compound	space group	method	result
CrIr<sub>5</sub>	P-62m, #189	r²SCAN	bare plasma frequency ω<sub>pl</sub> 4.38 eV; √⟨v_F²⟩ 3.48 ×10⁵ m/s; bulk resistivity × electron mean free path 10.1 ×10⁻¹⁶ Ω m²; smallest principal plasma frequency 3.98 eV; maximum plasma frequency 5.08 eV; ρ × λ (best axis) 6.84 ×10⁻¹⁶ Ω m²
Sc2VIr5B2	P4/mbm	r²SCAN	bare plasma frequency ω<sub>pl</sub> 2.39 eV; √⟨v_F²⟩ 3.62 ×10⁵ m/s; bulk resistivity × electron mean free path 34.9 ×10⁻¹⁶ Ω m²; smallest principal plasma frequency 0.63 eV; maximum plasma frequency 4.04 eV; ρ × λ (best axis) 12.5 ×10⁻¹⁶ Ω m²
DyCuSb<sub>2</sub>	P4/nmm, #129	r²SCAN	bare plasma frequency ω<sub>pl</sub> 5.10 eV; √⟨v_F²⟩ 8.78 ×10⁵ m/s; bulk resistivity × electron mean free path 19.4 ×10⁻¹⁶ Ω m²; smallest principal plasma frequency 2.29 eV; maximum plasma frequency 6.04 eV; ρ × λ (best axis) 14.5 ×10⁻¹⁶ Ω m²
La<sub>2</sub>Pd<sub>4</sub>ZnSb<sub>3</sub>	P-4m2, #115	r²SCAN	bare plasma frequency ω<sub>pl</sub> 3.86 eV; √⟨v_F²⟩ 5.38 ×10⁵ m/s; bulk resistivity × electron mean free path 18.6 ×10⁻¹⁶ Ω m²; smallest principal plasma frequency 3.01 eV; maximum plasma frequency 4.22 eV; ρ × λ (best axis) 15.3 ×10⁻¹⁶ Ω m²
ScMgCu2Ga2	P-3m1	r²SCAN	bare plasma frequency ω<sub>pl</sub> 5.81 eV; √⟨v_F²⟩ 7.06 ×10⁵ m/s; bulk resistivity × electron mean free path 11.4 ×10⁻¹⁶ Ω m²; smallest principal plasma frequency 5.20 eV; maximum plasma frequency 6.87 eV; ρ × λ (best axis) 8.88 ×10⁻¹⁶ Ω m²
Cu3Au-type Pt<sub>3</sub>Sn	-	r²SCAN	bare plasma frequency ω<sub>pl</sub> 2.36 eV; √⟨v_F²⟩ 3.37 ×10⁵ m/s; bulk resistivity × electron mean free path 31.9 ×10⁻¹⁶ Ω m²
ZnGaAl	C2/m, #12	r²SCAN	bare plasma frequency ω<sub>pl</sub> 9.44 eV; √⟨v_F²⟩ 13.2 ×10⁵ m/s; bulk resistivity × electron mean free path 7.78 ×10⁻¹⁶ Ω m²; smallest principal plasma frequency 8.56 eV; maximum plasma frequency 10.81 eV; ρ × λ (best axis) 6.18 ×10⁻¹⁶ Ω m²
ZrTi<sub>2</sub>AuC	P4/mmm, #123	r²SCAN	bare plasma frequency ω<sub>pl</sub> 2.71 eV; √⟨v_F²⟩ 3.38 ×10⁵ m/s; bulk resistivity × electron mean free path 24.6 ×10⁻¹⁶ Ω m²; smallest principal plasma frequency 2.63 eV; maximum plasma frequency 2.75 eV; ρ × λ (best axis) 22.8 ×10⁻¹⁶ Ω m²
ScTi<sub>5</sub>Rh<sub>6</sub>	Cmmm, #65	r²SCAN	bare plasma frequency ω<sub>pl</sub> 3.81 eV; √⟨v_F²⟩ 3.59 ×10⁵ m/s; bulk resistivity × electron mean free path 13.9 ×10⁻¹⁶ Ω m²; smallest principal plasma frequency 2.86 eV; maximum plasma frequency 4.68 eV; ρ × λ (best axis) 8.73 ×10⁻¹⁶ Ω m²
NbNi<sub>15</sub>Si<sub>4</sub>	P4/mmm, #123	r²SCAN	bare plasma frequency ω<sub>pl</sub> 1.91 eV; √⟨v_F²⟩ 2.88 ×10⁵ m/s; bulk resistivity × electron mean free path 39.7 ×10⁻¹⁶ Ω m²; smallest principal plasma frequency 1.14 eV; maximum plasma frequency 2.20 eV; ρ × λ (best axis) 29.6 ×10⁻¹⁶ Ω m²
ZrTi<sub>4</sub>Ni<sub>2</sub>	Cmmm, #65	r²SCAN	bare plasma frequency ω<sub>pl</sub> 3.60 eV; √⟨v_F²⟩ 2.66 ×10⁵ m/s; bulk resistivity × electron mean free path 10.9 ×10⁻¹⁶ Ω m²; smallest principal plasma frequency 2.49 eV; maximum plasma frequency 4.11 eV; ρ × λ (best axis) 7.96 ×10⁻¹⁶ Ω m²
Ca4MgPd5	P4/mmm	r²SCAN	bare plasma frequency ω<sub>pl</sub> 4.84 eV; √⟨v_F²⟩ 7.29 ×10⁵ m/s; bulk resistivity × electron mean free path 16.5 ×10⁻¹⁶ Ω m²; smallest principal plasma frequency 4.62 eV; maximum plasma frequency 4.95 eV; ρ × λ (best axis) 15.0 ×10⁻¹⁶ Ω m²
CaMgPb	Pnma, #62	r²SCAN	bare plasma frequency ω<sub>pl</sub> 0.44 eV; √⟨v_F²⟩ 2.40 ×10⁵ m/s; bulk resistivity × electron mean free path 686 ×10⁻¹⁶ Ω m²; smallest principal plasma frequency 0.36 eV; maximum plasma frequency 0.50 eV; ρ × λ (best axis) 610 ×10⁻¹⁶ Ω m²
Nb<sub>2</sub>MnNi<sub>9</sub>	P4/mmm, #123	r²SCAN	bare plasma frequency ω<sub>pl</sub> 2.07 eV; √⟨v_F²⟩ 2.79 ×10⁵ m/s; bulk resistivity × electron mean free path 43.4 ×10⁻¹⁶ Ω m²; smallest principal plasma frequency 1.51 eV; maximum plasma frequency 2.30 eV; ρ × λ (best axis) 33.9 ×10⁻¹⁶ Ω m²
Sr<sub>3</sub>Mn<sub>2</sub>GaO<sub>9</sub>	P-3m1, #164	r2SCAN+U	bare plasma frequency ω<sub>pl</sub> 1.78 eV; √⟨v_F²⟩ 2.53 ×10⁵ m/s; bulk resistivity × electron mean free path 41.7 ×10⁻¹⁶ Ω m²; smallest principal plasma frequency 1.72 eV; maximum plasma frequency 1.81 eV; ρ × λ (best axis) 40.6 ×10⁻¹⁶ Ω m²
Sc<sub>2</sub>Cu<sub>3</sub>Ga	R-3m, #166	r²SCAN	bare plasma frequency ω<sub>pl</sub> 4.49 eV; √⟨v_F²⟩ 4.57 ×10⁵ m/s; bulk resistivity × electron mean free path 11.5 ×10⁻¹⁶ Ω m²; smallest principal plasma frequency 4.31 eV; maximum plasma frequency 4.83 eV; ρ × λ (best axis) 10.5 ×10⁻¹⁶ Ω m²